At the r2SCAN on HSE06 geometries level, a boron substitutional on silicon in alpha-quartz silicon dioxide (space group P3_221) (charge +1, spin 1, about C2 symmetry, nucleus: Si with 4 O at 1.60 to 1.63 Å, 3.87 Å from the atom with the most spin, mean of 2 alike) (remark: a lower, rearranged state exists; HSE06, which gave the structure, may spread the hole too far) shows a net spin within the atom's Voronoi cell of -0.001 electrons.
According to r2SCAN-D4//ωB97X-D3(BJ), the process e⁻ + RhF(OH) → RhF⁻ + OH (DEA, gas phase) (remark: not checked against measurements; a ground state's spin is unsure; an electronic state is unsure) has a thermochemical threshold at 0 K of 2.14 eV.